Calculated properties

Sc2YSb3, (100)-cut slab, approx. thickness: 8 Å, orientation: {110} (parent cubic basis); r2SCAN meta-GGA; density of states within about 0.2 eV of the Fermi level: 0.204 states/eV per atom
2H-BaNiO3 (P63/mmc), (11-20) surface, 5.6 Å film; HSE06 hybrid DFT; surface energy: 0.87 J/m2
AlNbTiC (No. 164), neutral point defect Ti_i, 32-atom simulation cell; r2SCAN meta-GGA; density of states within about 0.4 eV of the Fermi level: 0.416 states/eV per atom
Sr4Ni4Sn2Si3Ge3 (Cm); r2SCAN meta-GGA; density: 5.762 g/cm³; mean distance to the nearest neighbour: 2.595 Å; lattice constant a: 8.852 Å; lattice constant b: 8.442 Å; lattice constant c: 8.956 Å; β of the conventional cell: 104.4 °
W3Ta2S10 (No. 8), ultrathin sheet, 1 monolayer; r2SCAN+D3(BJ); cleavage energy: 0.48 J/m2
ScO2 (C2/m), (010) surface, 8.4 Å film; r2SCAN meta-GGA; surface energy: 1.58 J/m2
Al3Ru2 (No. 139), point defect Nb_Ru, site fraction 1/10; r2SCAN meta-GGA; density of states within about 0.4 eV of the Fermi level: 0.274 states/eV per atom
lithium niobate-type TiMgO3, (11-20) slab, 5.1 Å thin film; HISS; theoretical band gap: 5.82 eV; vs lab value: bulk TiMgO3 (geikielite, R-3): band gap = 3.7 eV
ordered In0.3Ga0.1Al0.6As0.6Sb0.4 (No. 5); HSE06 hybrid DFT; energy of mixing from Ga2Al3As3Sb2 and In2Al3As3Sb2 in the I-4m2 structure: 0.624 meV/atom
In2Zn (No. 225), point defect Tl_In, site fraction 1/16; r2SCAN+SOC; substitution energy: 0.31 eV
MoRu3Al2 (P4/mmm); PET-OMAD-S (machine-learned potential); formation energy: -0.46 eV/atom
GaInS2Se (No. 8), (010) slab, 3.8 Å thin film; TM; electron affinity: 3.67 eV